Computed values

* CsO3Cl (100) surface (space group Pmn21), 13.1 Å film: PBE EA 1.07 eV
* Ga6Te2Se3S, sheet: LDA EA 4.15 eV
* alpha-quartz GeO2 (0001) surface, 7.5 Å film: PBE EA 5.10 eV
* PbCl2, sheet: HSEsol EA 4.04 eV
* BiSbSeTe2 (space group R3m), sheet, 1 layer: HSE06 (remark: doubtful) EA 4.62 eV
* stibnite Sb2S3 (space group Pnma), sheet, 2 layers: HSE06@PBE EA 3.88 eV
* Mn2AsPS6, sheet: BLYP (remark: doubtful) EA 4.45 eV
* LaSi2NbO8 (100) surface (space group I-4m2), 10.3 Å film: HSE06@PBE EA 3.72 eV
* NaScSi2O6 (space group C2/c), (001) surface, 5.1 Å film: PBEsol EA 3.14 eV
* 3R-GaSe, sheet, 4 layers: PBE+D3(BJ) (remark: doubtful) EA 4.13 eV; vs measured: GaSe (phase not stated): electron affinity 3.35 eV
* SnGeSSe (space group Pm), sheet, 2 layers: PBE (remark: doubtful) EA 4.09 eV
* GeSb2Te4, neutral Te on the Ge site in a sheet, 28-atom cell: optB86b-vdW (remark: doubtful) EA 4.27 eV